Simulation summary

Crystal; Symmetry; System; Method; Remark; Result
(10-11)-oriented MgPt3Ga3 surface; R-3; slab thickness = 11.0 Å; PET-OMAD-S (machine-learned potential); -; surface formation energy 1.2 J/m²
Cs2NaIrCl6; P-3m1; -; hybrid DFT (HSE06); -; "length of lattice vector a 7.374 angstrom; length of lattice vector c 6.702 angstrom"
CsCdTlCl6; P312; -; DFT (r2SCAN); -; cell volume per atom 35 A^3/atom
InAl2As3; Cmc21; -; hybrid DFT (HSE06); -; "calculated widest DOS gap near the Fermi level E_F 2.040 eV; calculated energy gap between occupied and unoccupied states 2.040 eV"
VZn7; Fm-3m; substitutional Mo impurity at the vanadium site, 1 out of 4; r2SCAN+rVV10; -; ΔE_sub -0.1 eV
(010)-oriented Sn2Ge3Se4Te surface; Cm; slab thickness = 8.2 Å; hybrid DFT (HSE06); -; calculated minimum direct band gap 1.323 eV
(100)-oriented SrTiIr surface; P4/nmm; slab thickness = 10.7 Å; DFT (r2SCAN); -; "average nearest-neighbor distance 2.716 angstrom; z_max − z_min of the slab's atomic positions 8.475 angstrom; minimum distance between any two atoms 2.388 angstrom"
Mn4AlC2As; P-6m2; -; DFT (LDA); doubtful: it includes the strain energy of another functional's geometry; enthalpy of formation -0.2 eV per atom
MoAl5; P6322; substitutional Be impurity at the Al site (site 1 of 3), 1 out of 40; DFT (r2SCAN); -; average DOS within approximately ±0.4 eV of the Fermi level 0.186 states/eV per atom
gamma-trititanium pentoxide; C2/c; substitutional Cd impurity at the Ti site (site 1 of 2), 1 out of 12; PET-OMAD-S (machine-learned potential); -; ΔE_sub 4.0 eV
SrAg3Ga9; P-1; neutral vacancy on the Ga sublattice (site 5 of 5), periodic cell with 26 atoms; DFT-PBEsol; -; average DOS within approximately ±0.4 eV of the Fermi level 0.335 states/eV per atom
NiCu3; P-6m2; -; PBEsol+SOC; -; "average DOS within approximately ±0.2 eV of the Fermi level 0.536 states/eV per atom; largest on-site spin moment 0.001 Bohr magnetons"